DFT results

1. cubic Ag3KSe4Ti (P-43m, No. 215): PET-OMat-S (machine-learned potential) B0 29 GPa
2. double perovskite La2LiNbO6: MACE-MPA-0 (machine-learned potential) B0 97 GPa